According to r2SCAN+rVV10, the reaction Ga(NMe2)* + 2 F* → Ga vacancy + GaF2(NMe2)(g) at a top Ga atom (originally bonded to 6 F) on GaF3(01-12) at its sixfold site (2.01 nm² cell) (remark: not checked against measurements; a state may be metastable) has a desorption energy of the etch product of 4.70 eV.